r²SCAN+rVV10 predicts that Ca₂SnS₄ (Fddd, #70) has an E_form of -1.6 eV per atom.

DFT-HSE06 predicts that Ti₂TcO₆ (Pnnm, #58) has an E_form of -2.6 eV per atom.